First-principles data

Within MACE-MPA-0 (machine-learned potential), TiSiO$_4$ (space group No. 164) is found to have an elastic tensor component C$_{44}$ of 18.07 GPa.